DFT results

[ωB97X-D3(BJ)] product complex of the gas-phase silylation Sc(Me-amd)Cp2 + SiH4 → Sc(SiH3)Cp2 + HMe-amd, singlet; HMe-amd: N,N'-dimethylacetamidine, Me-amd: N,N'-dimethylacetamidinate: H-N distance (bond that the reaction forms) = 1.02 Å, H-N Mayer bond order (bond that the reaction forms) = 0.91
[ωB97X-D3(BJ)] the transition state of the gas-phase protolysis SiH3N(CH3)2 + PH3 → PH2SiH3 + HN(CH3)2, singlet path: H-N distance (forming bond) = 1.12 Å, H-N Mayer bond order (forming bond) = 0.63
[ωB97X-D3(BJ)] the transition state of the gas-phase addition OsO4 + N2H4 → OsO3(NH2NH)(OH), singlet path: H-N distance (breaking bond) = 1.38 Å, H-N Mayer bond order (breaking bond) = 0.37, Os-N distance (forming bond) = 2.23 Å, Os-N Mayer bond order (forming bond) = 0.70, H-O distance (forming bond) = 1.13 Å, H-O Mayer bond order (forming bond) = 0.60
[ωB97X-D3(BJ)] product complex of the gas-phase protolysis Sc(Me-amd)Cp2 + CH3OH → Sc(CH3O)Cp2 + HMe-amd, singlet; HMe-amd: N,N'-dimethylacetamidine, Me-amd: N,N'-dimethylacetamidinate: H-N distance (bond that the reaction forms) = 1.03 Å, H-N Mayer bond order (bond that the reaction forms) = 0.88